First-principles data

Crystal	Space group	Case	Theory	DOS near E_F (about ±0.4 eV) [states/eV per atom]
Sc4Se3S	Cmmm	neutral Se monovacancy (site 1 of 2), 32-atom cell	r2SCAN+SOC	0.511